DFT results

Cr5V in Cmmm, (010) facet, 12.0 Å slab
functional: PBEsol
WF: 4.89 eV

Sn2Si5CGe6 in P1, neutral Si vacancy (site 5 of 5), 28-atom cell, from the pure elements
functional: MACE-MPA-0 (machine-learned potential)
E_f: 0.56 eV

GeNb4Si3W2 in Amm2
functional: LDA
mean atomic volume: 15.2 Å³/atom

IrLiSn4 in Fmmm, Au_Li, 1 of 4 replaced
functional: r2SCAN+SOC
electronic density of states near the Fermi level (within about 0.4 eV): 0.232 states/eV per atom

Mo3V2 in R-3m, (10-11) facet, 3.6 Å slab
functional: PBEsol
WF: 3.86 eV

Ba3NaO6Sb in R-3c, neutral V_Na, 44-atom cell, chemical potentials of the pure elements
functional: MACE-MPA-0+D3(BJ) (machine-learned potential)
E_f: 2.57 eV

ordered Zr2Al0.25In0.75 in Imm2
functional: PBEsol
longitudinal wave velocity of the polycrystalline aggregate: 4.965 km s⁻¹
polycrystalline transverse sound velocity: 2.672 km s⁻¹
Debye temperature (elastic): 320.9 K

IrRu in Pmma, (001) facet, 18.8 Å slab
functional: r2SCAN
remark: doubtful
electronic density of states near the Fermi level (within about 0.2 eV): 1.038 states/eV per atom

Sc3BiSe6 in P21/m
functional: r2SCAN
Se–neighbour distance averaged over the 3 closest atoms: 2.750 Å

AuCu I, Mo_Cu, 1 of 16 replaced
functional: r2SCAN+rVV10
electronic density of states near the Fermi level (within about 0.4 eV): 0.370 states/eV per atom

CrFeRh14 in P4/mmm
functional: PBEsol+DMFT
max. long-lived d moment (PM state): 2.415 Bohr magnetons
instantaneous d-shell moment (maximum over sites): 2.750 Bohr magnetons

Mg8PSe7 in Cm, large pair separation
functional: PBEsol+D3(BJ)
total magnetization of the cell: 2 Bohr magnetons
maximum atom-resolved spin moment: 0.298 Bohr magnetons

Sc2ZrCo3 in P4/mmm, (110) surface, 8.8 Å film
functional: HSEsol
theoretical energy gap: 0.00 eV

GeIrTi in Pnma, neutral Ti_Ge, 24-atom cell, chemical potentials of the pure elements
functional: HSE06
remark: doubtful: it includes the strain energy of another functional's geometry
E_f: 0.92 eV

Ga2Sr2Zn in C2/m, (010) facet, 9.4 Å slab
functional: PBEsol
E_surf: 0.80 J/m²

Hf2NbSb in P4/mmm, Ta_Nb, 1 of 8 replaced
functional: PBEsol
substitutional energy: 0.19 eV